Q: What does a mean-field microkinetic model on rev-vdW-DF2 (worse than guessing on published processes) give for two-step rhodium thermal ALD on a Rh(211) substrate with a Rh(hfacac)(CO)2–O3 pulse sequence (doses: 10 Pa for 2 s then 100 Pa for 10 s, with 5 s purges, hfac: hexafluoroacetylacetonate) (remark: this model missed its lab check; every site acts as a step edge in the model; the precursor already loosens a ligand as it lands; the model has no sink for the precursor's carbon, so any that stays limits growth; crowding rests on a rough rule; saturation is unsure, as dense layers rebuild the surface; no growth of Rh, with solid RhF3 favoured; that may be false, as this functional puts deposition too far uphill)?
A: The net Rh loading per cycle at T = 400 °C is 0.00 atoms/nm².